clean (0001)-oriented β-Si3N4 surface, etch step *NH + HCl(g) → Cl (on 1 Si) + *NH-H (HCl splitting its H-Cl bond; once the site has reacted with 1 HCl), cell area 1.50 nm² | HSE06-D3(BJ)//r2SCAN+rVV10 (remark: not checked against measurements; the surface is metastable, as it has a lower form) | initial-state adsorption energy E_ad (negative for binding): -0.80 eV | E(product) − E(separated reactants): -2.15 eV
amorphous In-Ga-Zn oxide (In:Ga:Zn = 4:1:1), O atom (bonded to 3 In and 1 Ga at 1.85 to 2.54 Å), defect-free, quenched sample 1 | HSE06 on r2SCAN geometries (remark: such values missed their lab check; a learned potential made the glass) | ¹⁷O quadrupole coupling C_Q (eQV_zz/h): -2.30 MHz
a 2-atom Au cluster on α-cristobalite SiO2(101) with 4.9 F per nm², unreacted with the surface | r2SCAN+rVV10 (remark: this method missed its lab check) | energy of the heaped or upright form less the flat-lying form: -0.10 eV
Si dangling bond (Si₂Ge back-bonds) near the interface of HfO2/SiO2 with Si0.75Ge0.25(001) strained to the Si lattice, 0.5 Å below interface 1 on the Si0.75Ge0.25 side, top SiO2/Si0.75Ge0.25(001) interface | HSE06 hybrid DFT (remark: one site in one model; this method missed its lab check) | a_iso (29Si, atom with the most spin, q = 0): -286.3 MHz
GaN:Sc (layered hexagonal, planarity enforced, 33.3% of all cation sites, alternate (0001) planes doped), Ga32Sc16N48 supercell, zero stress | HSE06 on r2SCAN+rVV10 geometries (remark: this method missed its lab check) | theoretical electronic band gap (counting any defect levels): 2.05 eV
missing oxygen atom in amorphous In-Ga-Zn oxide with In, Ga and Zn in the atomic ratio 2:1:2, O-site coordination 1 In + 1 Ga + 1 Zn, mean of 4 sites | HSE06 hybrid DFT (remark: a learned potential made the glass; not checked against measurements; the RPA puts such levels lower in energy; leaves out sites that trap nothing; some of its traps are shallow in r2SCAN, and may ionise in a larger cell) | E_c − E(+2/0), both charge states taken after any downhill hop: -0.35 eV | thermodynamic +2/0 transition level measured down from the CBM, both charges on a single site: 0.11 eV
CH2CCHC(CH2)OH adsorbed on Si-terminated PtSi(011) (axes b < a < c) | optB88-vdW//rev-vdW-DF2 (remark: the same calculation in rev-vdW-DF2 missed its lab check on binding energies) | harmonic Gibbs free energy of adsorption at 10 Pa and 200 °C: -1.57 eV | harmonic Gibbs free energy of adsorption at 10 Pa and 300 °C: -1.27 eV | harmonic Gibbs free energy of adsorption at 10 Pa and 400 °C: -0.98 eV
InGaZnO4 (amorphous, low density, 4.75 g/cm³), Ga atom (bonded to 4 O at 1.83 to 1.93 Å), pristine, quenched model 6 | LAK on r2SCAN geometries (remark: such values missed their lab check; a learned potential made the glass) | C_Q(⁷¹Ga): 23.2 MHz
Lu-substituted Ga0.75Sc0.25N in the rocksalt structure (Lu cation-site fraction 2.08%), fully relaxed, single Ga35Sc12LuN48 SQS | GGA-PBEsol (remark: the same calculation in r2SCAN+rVV10 missed its lab check) | relative energy with respect to the wurtzite phase: 425.6 meV per formula unit
two-atom system of uncharged Ar and Rb in free space, lowest-energy electronic solution found, vs. two non-interacting atoms | scalar-relativistic r2SCAN (remark: not checked against measurements) | interatomic potential at 0.5 Å: 1267.3 eV | interatomic potential at 0.6 Å: 727.8 eV | interatomic potential at 0.7 Å: 458.3 eV | interatomic potential at 0.8 Å: 304.5 eV | interatomic potential at 0.9 Å: 206.3 eV | interatomic potential at 1 Å: 139.9 eV
otherwise clean Si(001)-2×1 with rebonded SB steps, reaction CH3* + H* → CH4(g) (recombinative desorption) at the two atoms of the upper terrace's last dimer (Ge-CH3 and Ge-H), 4.73 nm² cell | HSE06-D3(BJ)//r2SCAN+rVV10 (remark: not checked against measurements; a structure isn't fully relaxed; other bonds change too; the steps were kept buckled, though a level form with spins is lower in some methods; the surface rearranged as it relaxed) | ΔE_rxn (separated products): 0.90 eV | reaction energy ΔE before by-product desorption, products adsorbed: 0.70 eV | desorption energy of the volatile product: 0.20 eV
4H-SiC in P63mc, O on C's site next to a vacancy of C, 4H polytype, charge +2, on the C site with 4 Si at 1.89 Å and the C site with 4 Si at 1.88 to 1.90 Å, atom: Si with 2 C at 1.93 Å and 1 Si at 2.36 Å, 1.4 Å from the defect | r2SCAN meta-GGA (remark: the vacancy's electrons may be shared out unevenly) | ground-state q_Bader(Si): 1.15 e | Δq_Bader(Si) relative to the pristine bulk: -1.58 e
gas-phase dissociation SnMeCl3⁻ → SnCl3 + CH3⁻ | ωB97M-V//ωB97X-D3(BJ) (remark: not checked against measurements) | 0 K dissociation energy: 4.61 eV
anatase TiO2 supercell of 8 formula units with 2 Ti replaced by Al and 1 O vacancy, one special quasirandom structure, stress-free, space group P-1, axes of the ideal anatase cell ordered a ≤ b | GGA-PBEsol (remark: not checked against measurements; the anatase cell is partly reconstructed) | lattice parameter a: 3.428 angstrom | unit cell parameter b: 3.646 angstrom | cell parameter along the c axis: 10.265 angstrom | formula-unit volume: 31.32 Å³ | greatest deviation of any interaxial angle from 90°: 12.0 deg
clean TiN(100), reaction [C2H3O2]* + Mo(MeCp)(CO)2(NO) → [C2H3O2]Mo(MeCp)(CO)(NO)* + CO (Mo(MeCp)(CO)2(NO) = dicarbonyl(methylcyclopentadienyl)(nitrosyl)molybdenum) at a full inhibitor layer of acetic acid (bound by AcOH → C2H3O2* + ½ H2; 5.6 per nm²), surface cell area 1.78 nm² | optB88-vdW//r2SCAN+rVV10 (remark: not checked against measurements; other bonds change too) | E(adsorbed products) − E(separated reactants): 1.34 eV | overall energy change of reaction from isolated reactants to isolated products: 1.54 eV
clean Ru(0001), tetrakis(dimethylamido)hafnium adsorbed on a full inhibitor layer of iodoethane (bound by EtI → C2H4* + I* + ½ H2; 2.5 per nm²), surface cell area 1.57 nm² | rev-vdW-DF2//r2SCAN+rVV10 (remark: not checked against measurements) | non-dissociative adsorption energy (negative if bound): -0.81 eV
Au in Fm-3m, Ru on Au's site | RPBE (remark: it's magnetic in only some functionals) | Ru defect site moment along the supercell's total magnetic moment: 0.00 μB
C at the coincidence interface of Ir(111) with O-terminated α-quartz SiO2(0001), substituting on the most open Ir site, one solute atom per 0.83 nm², matched at 13:4 surface cells, rotated by 13.9°, SiO2 strained by -0.4% and -0.4% | r2SCAN meta-GGA (remark: not checked against measurements; an idealized interface, with no sites tried inside the SiO2; the partner has distorted; a lower, rearranged form isn't counted; the solute relaxes over 1 Å off that site) | solute segregation energy, referenced to an interstitial site in bulk Ir (negative values favour segregation): -0.88 eV
Si(100)-(2×1):H with one H bonded to each Si of every dimer, band of the Si-Si stretch of Si bonded to three C and Si (mixed with the motion of the slab's own bonds; one mode per cell) at the reacting site after the step Si-H* + SiMe3(NMe2) → Si-SiMe3* + HNMe2, 1.2 nm² surface cell | GGA-PBEsol (remark: the product may have lower forms) | mean length of the bonds involved in the stretch: 2.382 angstrom
isolated Pb atom on a suspended pristine 1H-MoS2 monolayer, at its adsorption site | r2SCAN+rVV10 | net Bader charge of Pb: 0.35 e | Hirshfeld magnetic moment of Pb: 1.32 μB | total spin moment M_tot: 2 μB | minimum Pb–S separation: 2.63 angstrom
single Cu adatom on bare C54-TiSi2(001), surface reactions not excluded | GGA-PBEsol (remark: the same calculation in r2SCAN+rVV10 missed its lab check; may include a change of the surface itself; it reacts with the surface, and a lower structure may well be missing; the thin slab distorts; the surface is metastable, as it has a lower form) | −E_ads, relative to the free atom (positive for stable adsorption): 4.06 eV
[WO2Cl(OH)2(H2O)]⁻(aq), distorted octahedral coordination, spin singlet | ωB97M-V/SMD//B3LYP-D4 with no outer waters | HOMO energy level (E_HOMO): -10.021 eV | ε_LUMO (orbital may be diffuse): 0.755 eV | continuum solvation free energy ΔG_solv: -284.1 kJ/mol | electric dipole moment with respect to the center of mass: 7.29 D
Pt adatom on freestanding pristine 1H-MoS2 monolayer, biaxially stretched by 4%, adsorption configuration, supercell of 81 atoms excluding the adatom | HSE06+rVV10 on r2SCAN+rVV10 geometries | energy of the highest occupied state referenced to the atom-side vacuum level: -5.98 eV | LUMO energy relative to the vacuum level on the atom's side: -4.81 eV
bare monoclinic-phase HfO2 (-111) substrate, C atom (bonded to 2 H, N and C; one of 3 alike) of intact adsorbed Hf(NEtMe)4, areal coverage of 0.76 per square nanometer | r2SCAN ΔSCF on r2SCAN+rVV10 geometries (remark: not checked against measurements) | C 1s binding energy shift relative to C bonded to 2 H, N and C in gas-phase Hf(NEtMe)4: -0.33 eV | initial-state part of the C 1s shift (relative to C bonded to 2 H, N and C in gaseous Hf(NEtMe)4): 0.61 eV | final-state (screening) part of the C 1s shift (relative to C bonded to 2 H, N and C in gaseous Hf(NEtMe)4): -0.94 eV
single substitutional Mg impurity in the surface plane of Ta(110) | rev-vdW-DF2 (remark: this method missed its lab check on pure metals) | reaction energy ΔE for host + Mg(s) → Mg-substituted host + Ta(s): -0.11 eV | energy of segregation from the corresponding site 4.6 Å deep to this site (negative if favorable): -1.17 eV
gas-phase dissociation RhCp(C2Me2)(CO) → Rh(C2Me2)(CO) + Cp, C2Me2: 2-butyne | ωB97M-V//ωB97X-D3(BJ) (remark: not checked against measurements) | bond dissociation energy at 0 K: 3.36 eV
B3-type GaN with cation-site occupancies of 8.33% Sr and 8.33% Sn, fully relaxed, single Ga40Sr4Sn4N48 SQS | HSE06 on r2SCAN+rVV10 geometries (remark: not checked against measurements) | valence band edge relative to the wurtzite VBM, with levels aligned at the anions: 0.08 eV | conduction band edge position relative to the wurtzite conduction band edge, aligned at the anions: -0.12 eV
antipolar orthorhombic (Pbca) Hf0.5Zr0.5O2 with Sc on 12.5% of the cation sites and Ta on 12.5% of the cation sites, stress-free, one quasi-random Hf12Zr12Sc4Ta4O64 cell | r2SCAN+rVV10 (remark: not checked against measurements) | E − E_Pca2_1: -17.0 meV per formula unit
two-atom system of uncharged O and Y in free space, lowest-energy electronic solution found, vs. two non-interacting atoms | scalar-relativistic MP2 (remark: not checked against measurements) | interatomic potential at 0.7 Å: 220.8 eV | interatomic potential at 0.8 Å: 125.5 eV | interatomic potential at 0.9 Å: 70.13 eV | interatomic potential at 1 Å: 38.38 eV | interatomic potential at 1.1 Å: 19.88 eV | interatomic potential at 1.2 Å: 8.743 eV
gas-phase transition structure for abstraction by H from WOF4, forming WOF3 and HF, doublet pathway | ωB97X-D3(BJ) | absolute value of the imaginary frequency: 2359 cm^-1 | W···H separation in the additional bonding contact between the reactants: 2.81 angstrom | order of the additional tungsten-hydrogen bond between the two reacting species from Mayer analysis: 0.28 | sum of Hirshfeld charges on the atoms of the first reactant: -0.09 e | N_α − N_β on the first reactant fragment: 0.48
tBuNH2 adsorbed on hydroxylated α-Al2O3(0001), with 15.3 bridging OH per nm², molecular adsorption, coverage 0.73 nm⁻² | ωB97M-V//r2SCAN+rVV10 (remark: not checked against measurements) | adsorption energy (negative if bound): -0.67 eV
germanium-doped β-Ga2O3 (C2/m) at a doping level of 6.3×10²⁰ cm⁻³ (1.67% of the gallium sites), neutral dopant in a periodic supercell, site coordinated by 4 O, undoped r2SCAN lattice parameters, C_s site symmetry, without SOC | LAK on r2SCAN geometries (remark: the same calculation in HSE06 missed its lab check; another form is close in energy, and other methods may prefer it) | conductivity effective mass along a for the undoped host with rigid bands filled to the same electron concentration: 0.400 m₀ | b-axis optical mass m*_opt (undoped host, rigid bands, same electron concentration): 0.393 m₀ | optical mass m*_opt normal to the ab plane (undoped host, rigid bands, same electron concentration): 0.386 m₀